Simulation summary

## MnB4 (Immm), (001) biaxial strain, ε = +0.5%
PBEsol+DMFT results
max. long-lived d moment (PM state): 0.442 μ_B
maximum instantaneous local moment of a d shell: 1.800 μ_B
QP mass enhancement: 1.958

## NiMnTe2O8 (P-3m1), in the unit cell of MnNiSe2O8
PBEsol+DMFT results
max. long-lived d moment (PM state): 4.860 μ_B
maximum instantaneous local moment of a d shell: 4.874 μ_B

## Co6TiSi5 (Cmmm)
PBEsol+DMFT results
max. long-lived d moment (PM state): 0.271 μ_B
maximum instantaneous local moment of a d shell: 1.581 μ_B
QP mass enhancement: 1.464

## Ni3CoS4 (P-43m)
PBEsol+DMFT results
max. long-lived d moment (PM state): 0.356 μ_B
maximum instantaneous local moment of a d shell: 1.527 μ_B
QP mass enhancement: 1.389

## 1T-Nb2CS2, +1.5% [1-100]/[0001] shear strain
PBEsol+DMFT results
max. long-lived d moment (PM state): 0.058 μ_B
maximum instantaneous local moment of a d shell: 1.661 μ_B
QP mass enhancement: 1.046

## V2PdAsTe (P2_1/m)
PBEsol+DMFT results
max. long-lived d moment (PM state): 0.468 μ_B
maximum instantaneous local moment of a d shell: 1.951 μ_B
QP mass enhancement: 1.430

## Co4IrTi (F-43m), +1.2% [001] uniaxial strain
PBEsol+DMFT results
max. long-lived d moment (PM state): 0.618 μ_B
maximum instantaneous local moment of a d shell: 1.605 μ_B
QP mass enhancement: 1.821

## AgTiHfMg (P4mm)
PBEsol+DMFT results
max. long-lived d moment (PM state): 0.143 μ_B
maximum instantaneous local moment of a d shell: 1.685 μ_B
QP mass enhancement: 1.114